Simulation summary

According to PBEsol, RbCsPdC2 in P3m1 (remark: doubtful) has a hole conductivity effective mass (directional harmonic mean) of 0.589 mₑ. At the LDA level, ordered AlP0.4As0.4Sb0.2 in Imm2, orthorhombic (remark: doubtful) shows a hole conductivity effective mass (directional harmonic mean) of 0.397 mₑ. According to HSE06, RbCd2BO3BrCl in R3 has a hole conductivity effective mass (directional harmonic mean) of 2.136 mₑ and an enthalpy of mixing ΔH_mix from the R32 end members RbCd2BO3Br2 and RbCd2BO3Cl2 of -0.190 meV atom⁻¹. At the TASK level, SrSnF6 in Fm-3m, cubic (remark: doubtful) shows a hole conductivity effective mass (directional harmonic mean) of 7.394 mₑ. According to HLE17, K2ThSnSe4 in P2/m has a hole conductivity effective mass (directional harmonic mean) of 0.890 mₑ. At the PBEsol level, Ba2CaC3N6 in C2/m, monoclinic shows a hole conductivity effective mass (directional harmonic mean) of 1.014 mₑ, a largest normal-mode wavenumber at the simulation cell's Brillouin-zone center of 2032 cm^-1 and an enthalpy of mixing ΔH_mix from the R-3m end members CaCN2 and BaCN2 of 9.319 meV atom⁻¹. At the PBEsol level, CsSnCO3F in P-6m2, hexagonal shows a hole conductivity effective mass (directional harmonic mean) of 0.570 mₑ. At the LDA level, AlIrF6 in R-3 (remark: doubtful) shows a hole conductivity effective mass (directional harmonic mean) of 6.547 mₑ. According to r2SCAN, ordered Cs0.25Rb0.25Li0.5Br0.75Cl0.25 in Amm2, orthorhombic (remark: doubtful) has a hole conductivity effective mass (directional harmonic mean) of 1.827 mₑ. According to r2SCAN+rVV10, ordered SrSn0.25Si0.5Ge0.25O3 in P1, triclinic has a hole conductivity effective mass (directional harmonic mean) of 3.228 mₑ and an enthalpy of mixing ΔH_mix from the P21 end members Sr2SiGeO6 and Sr2SnSiO6 of 3.394 meV atom⁻¹. At the LMBJ level, Rb4Au2HCl in P2/m (remark: doubtful) shows a hole conductivity effective mass (directional harmonic mean) of 1.737 mₑ. According to r2SCAN+D3(BJ)-ATM, Fr2CuAgTiS4 in C222, orthorhombic has a hole conductivity effective mass (directional harmonic mean) of 0.999 mₑ. According to MS-B86bl, CsLuSSe in R3m, rhombohedral (remark: doubtful) has a hole conductivity effective mass (directional harmonic mean) of 0.570 mₑ. According to LDA, GeS2O8 in C2/m has a hole conductivity effective mass (directional harmonic mean) of 4.259 mₑ. According to r2SCAN, KLaIn2I5Cl in P1, triclinic has a hole conductivity effective mass (directional harmonic mean) of 1.106 mₑ. At the vdW-DF-cx level, MnHfO3 in R-3, rhombohedral (remark: doubtful) shows a hole conductivity effective mass (directional harmonic mean) of 4.125 mₑ. At the r2SCAN level, La3LuAu4O4 in I4mm, tetragonal (remark: doubtful: the gap is so narrow that the bands may be inverted) shows a hole conductivity effective mass (directional harmonic mean) of 0.317 mₑ. At the r2SCAN+D3(BJ)-ATM level, ordered InSi0.5Ge0.5O3 in P31m, trigonal shows a hole conductivity effective mass (directional harmonic mean) of 0.962 mₑ, a largest normal-mode wavenumber at the simulation cell's Brillouin-zone center of 853.3 cm^-1 and an enthalpy of mixing ΔH_mix from the P-31m end members InGeO3 and InSiO3 of -13.48 meV atom⁻¹. According to vdW-DF3-opt1, YAgS2 in C2, monoclinic has a hole conductivity effective mass (directional harmonic mean) of 0.596 mₑ. According to r2SCAN, LaAgCdAs2 in P3m1, trigonal has a hole conductivity effective mass (directional harmonic mean) of 0.203 mₑ. At the SCAN+rVV10 level, PtTeF2 in P2_1/m, monoclinic shows a hole conductivity effective mass (directional harmonic mean) of 0.724 mₑ. According to mTASK, NaAcPb2S4 in I4/mmm, tetragonal has a hole conductivity effective mass (directional harmonic mean) of 0.191 mₑ. At the HSE06 level, Cs2Li2OIBr in I4mm, tetragonal (remark: doubtful) shows a hole conductivity effective mass (directional harmonic mean) of 2.207 mₑ. According to PBEsol, In2SSe2 in I4_1md, tetragonal has a hole conductivity effective mass (directional harmonic mean) of 0.422 mₑ.